Computed values

Formula, Symmetry, System, Theory, Remark, Enthalpy of formation [eV atom⁻¹]
Sr2NbTiO6, I4/m, -, revPBE, doubtful: it includes the strain energy of another functional's geometry, -2.8
PdCoGeSi, Pmn2₁, -, PET-OMat-S (machine-learned potential), -, -0.4
VSSe, -, 2D sheet, WC, doubtful: it includes the strain energy of another functional's geometry, -0.9
SnCuO₂, P4/nmm, -, PW91, doubtful: it includes the strain energy of another functional's geometry, -0.8
W₂O₃S₃, Cmmm, -, PBEsol, -, -1.1
Ti₂N₂O, Cmc2₁, -, PBE, doubtful: it includes the strain energy of another functional's geometry, -1.8
YScIn₂N₄, R3̄m, -, MACE-MPA-0 (machine-learned potential), -, -0.8
AgAu₂N, P4/mmm, -, LDA, doubtful: it includes the strain energy of another functional's geometry, 0.8
Sn3Pb3SeS2Te3, Cm, -, rVV10, -, -0.5
W₂PdNi, Pmmm, -, PBEsol, -, 0.1
RbBiRu₂O₆, P4/mmm, -, optB86b-vdW, doubtful: it includes the strain energy of another functional's geometry, -1.3
YbPbTe2, R-3m, -, TPSS, doubtful: it includes the strain energy of another functional's geometry, -1.1
Ta₄Ag, I4/mmm, -, SevenNet-l3i5 (machine-learned potential), doubtful: it relaxed to a cell whose proportions differ from the given one's by over 8%, 0.1
CuGe₂TiO₅, P3m1, -, LDA, -, -1.6
K₂TaNbO₆, P4mm, -, PBE, -, -2.6
HfWS₄, P4̄m2, -, rev-vdW-DF2, doubtful: it includes the strain energy of another functional's geometry, -0.8